DFT results

- MnFe₃N₄ in I4̄2m, point defect Bᵢ⁰, 32-atom supercell: DFT (r2SCAN) maximum host-atom displacement Δr_max 1.936 Å
- Au₂Cu₄Sn₃Bi₃ in P3m1, point defect Bᵢ⁰, 36-atom supercell: DFT (r2SCAN) maximum host-atom displacement Δr_max 2.622 Å
- La₂Pd₂Au₃ in C2/m, point defect Bᵢ⁰, 28-atom supercell: DFT (r2SCAN) maximum host-atom displacement Δr_max 0.595 Å
- NbFe₂Pd₉ in P4/mmm, point defect Bᵢ⁰, 48-atom supercell: DFT (PBEsol) (remark: not the ground state) maximum host-atom displacement Δr_max 0.139 Å
- Ti4BTe2 in I4/m, neutral B interstitial, 28-atom cell: DFT (r2SCAN) maximum host-atom displacement Δr_max 0.504 Å
- Sr2IrCu3Ga4 in P-4m2, neutral Ir interstitial, 30-atom cell: DFT (r2SCAN) maximum host-atom displacement Δr_max 2.666 Å
- SrPtGa₆ in P4/mmm, point defect Hᵢ⁰, 32-atom supercell: DFT (r2SCAN) maximum host-atom displacement Δr_max 0.342 Å
- In₇PAs₄Sb₂ in P1, point defect Asᵢ⁰, 28-atom supercell: DFT (r2SCAN) maximum host-atom displacement Δr_max 0.845 Å